First-principles data

With rev-vdW-DF2, we obtain for the dissociation of adsorbed CHCHCHC into adsorbed CCHCHC and H on Mo/Si-terminated tetragonal MoSi$_{2}$(110) a carbon-hydrogen distance in the activated complex (bond being broken) of 1.48 angstrom, a ν‡ (magnitude of the imaginary frequency, fixed slab) of 867 1/cm, a net Bader charge on the adsorbate in the activated complex of -3.24 e and a ZPE correction to the forward barrier of -0.16 eV.

Calculations on substitutional Mn on the Si site (MnSi) in zinc-blende SiGe [F$\bar{4}$3m] (an ordered alloy, charge 0, spin 3/2, about C3v symmetry, nucleus: Si with 4 Ge at 2.40 Å, 7.84 Å from the atom with the most spin, mean of 6 alike) with r2SCAN on HSE06 geometries (remark: may be spin-contaminated; sensitive to the k-mesh) yield a N↑ − N↓ in the atom's Voronoi cell of -0.012 electrons.

Calculations on an isolated Ni adatom at the B-type step (triangular microfacet) on Mg(0001) with transition-state theory on r2SCAN+rVV10 (remark: this method missed its lab check on barriers; the adatom is metastable, as it's lower once it enters or rearranges the surface; only a scale, as the barrier is under 3 kT) yield a terrace diffusion hop rate per path at 250 °C of 2.7e+11 s⁻¹ and a terrace diffusion hop rate per path at 400 °C of 4.6e+11 s⁻¹.

Calculations on an In atom (with a share of the trapped electrons; neighbours O at 2.11, 2.17, 2.20, 2.27 and 2.34 Å; nearest metal In at 2.87 Å; 2.09 Å from the defect) at an O vacancy (charge 0; the missing O was bonded to 3 In; nearest metals In at 1.7 Å, In at 2.1 Å, In at 3.4 Å, In at 3.6 Å and In at 3.8 Å) in In-Zn-O in the amorphous phase (In:Zn at. ratio 2:1) with LAK on r2SCAN geometries (remark: such values missed their lab check, which had only other elements; a learned potential made the glass; it may ionize in a larger cell) yield a quadrupole coupling constant C_Q of ¹¹⁵In of 153 MHz and an EFG asymmetry parameter η of 0.30.

With HSE06 on r2SCAN+rVV10 geometries, we obtain for strontium and tungsten co-doped tetragonal-phase ZrO$_{2}$ (P42/nmc), at 3.12% and 3.12% of cation sites, respectively (fully relaxed Zr$_{30}$SrWO$_{64}$ supercell, one special quasi-random structure) (remark: not checked against measurements) a calculated electronic band gap (counting any defect levels) of 4.4 eV.

With rev-vdW-DF2 on r2SCAN+rVV10 geometries, we obtain for one He atom in MgAl$_{2}$O$_{4}$ in non-crystalline form (at one cell's bottleneck, in a ring of 3 Al, 1 Mg and 4 O atoms, centred 1.79 Å from the nearest atom of the undisturbed glass, closest contact He to Al 1.87 Å) (remark: not checked against measurements; a learned potential made the glass) a bottleneck energy of the easiest permeation path through the glass, relative to the permeant in vacuum of 1.73 eV and a migration barrier from the lowest-energy site to the highest saddle point on the most favorable path through the glass of 1.67 eV.

Calculations on randomly placed Sn atoms on Rh sites in Rh [Fm-3m] (5.8 per 100 lattice sites, atoms at rest, averaged over directions) with LDA + Kubo-Greenwood on PBEsol geometries yield a residual (zero-temperature) resistivity of 21.0 μΩ·cm and a residual resistivity per unit defect concentration of 3.6 μΩ cm per % of sites.

With LAK + Landauer transport, we obtain for substitutional Ag on Ni sites at the Σ3 (111)[1$\bar{1}$0] STGB in CsCl-structured NiAl (solute concentration per unit boundary area: 3.52 nm⁻²) (remark: the same calculation in r2SCAN missed its lab check on pure metals' clean boundaries; may not be converged) a segregation-induced change in GB specific resistance of 0.162 fΩ m², an area-specific resistance of 0.879 fΩ m², a mean electron reflectivity of 48.7 % and a G/A (Landauer) of 0.5537 ×10¹⁵ S/m².

With DFT-r2SCAN, we obtain for a Zn atom (bonded to 4 O; 3.96 Å from the defect) at an O vacancy holding one H (charge +1; as H on metal; the missing O was bonded to 2 In and 1 Ga; nearest metals Ga at 1.7 Å, In at 2.4 Å, In at 2.6 Å, In at 3.3 Å and In at 3.6 Å) in amorphous In-Ga-Zn-O (In:Ga:Zn = 4:1:1) (remark: such values missed their lab check; a learned potential made the glass) a zinc-67 quadrupolar coupling C_Q of 9.0 MHz and an EFG asymmetry parameter η of 0.59.

Calculations on Ag diffusion along the coincidence interface of Cu(111) with N-terminated WC-type TaN(0001) (matched at 4:3 surface cells, rotated by 30°, TaN strained by -0.6% and -0.6%) with RPBE (remark: the same calculation in r2SCAN missed its lab check; an idealized interface) yield an energy difference between substitutional Ag and the most stable state of Ag there of 0.00 eV and an energy of the Ag_Cu–v_Cu pair above the most favourable Ag configuration there of 0.12 eV.

With rev-vdW-DF2, we obtain for the transition state of chlorine in-diffusion at the silicon-terminated NbSi$_{2}$(10$\bar{1}$2) surface (Cl areal density 1.0 nm⁻², path endpoints: lowest-energy subsurface sites ≤ 2.15 Å and 2.15–4.3 Å deep) (remark: the saddle leads to a state with a displaced host atom) a height h of Cl above the top atoms of the bare surface of -3.30 angstrom, a shortest d(Cl–Si) of 2.30 angstrom, a shortest d(Cl–Nb) of 2.47 angstrom and a Bader charge on Cl of -0.88 e.

Calculations on scandium and vanadium co-doped tetragonal-phase HfO$_{2}$ (P42/nmc), at 3.12% and 3.12% of cation sites, respectively (fully relaxed Hf$_{30}$ScVO$_{64}$ supercell, one special quasi-random structure) with r2SCAN+rVV10 (remark: the cell is held, and may deform if free) yield a ⟨Z*⟩ of Sc of 4.03 e, a ⟨Z*⟩ of Hf of 5.29 e, a ⟨Z*⟩ of V of 4.82 e and a ⟨Z*⟩ of O of -2.62 e.